1. gallium nitride, scandium–lithium complex (Sc_Ga–Li_Ga), charge 0, spin 1, about Cs symmetry, nucleus: Ga with 4 N at 1.93 to 1.94 Å, 1.94 Å from the atom with the most spin, mean of 2 alike: r²SCAN on HSE06 geometries quadrupole coupling eQVzz/h of ⁶⁹Ga 11.3 MHz, net spin on the atom (in its Voronoi cell) -0.007 electrons
2. β-gallium(III) oxide, bromine-for-oxygen substitution (Br_O), charge +2, spin 1/2, on the O site with 3 Ga at a mean 1.91 Å, about C1 symmetry, nucleus: Ga with 6 O at 1.90 to 2.08 Å, 2.08 Å from the atom with the most spin: PBEsol on HSE06 geometries (remark: this charge is never the stable one) quadrupole coupling eQVzz/h of ⁶⁹Ga 10.8 MHz, net spin on the atom (in its Voronoi cell) -0.004 electrons